Computed values

Within DFT (r2SCAN), an antimony dopant on an aluminum site (Sb_Al) in C54 Al2Ru (1-in-16 replacement) (remark: doubtful: the moment doesn't fit the electron count, so bands are partly filled on this k-mesh) is found to have a net spin magnetisation per cell of 1.868 μB and a largest local magnetic moment (spin contribution) of 0.299 μB.
ZnCd3S3Se (Amm2, orthorhombic) was studied in hybrid DFT (HSE06), where its calculated largest spacing between adjacent energy levels near the Fermi level equals 1.814 eV and its calculated HOMO-LUMO energy gap ΔEHL equals 1.814 eV.
Within optB88-vdW, a (110) slab of Pt3PdGe2 (Pmc2_1, orthorhombic) (9.9-Å-thick slab) is found to have a WF of 4.94 eV.
Within r2SCAN+D3(BJ), a (100) slab of Zn2MgS2Se (Imm2, orthorhombic) (7.8-Å-thick slab) is found to have an ionisation energy of 6.22 eV.